DFT results

B20 chromium monosilicide / r²SCAN / log-log slope of magnetic moment versus volume 2.42 / incompressibility K 158 GPa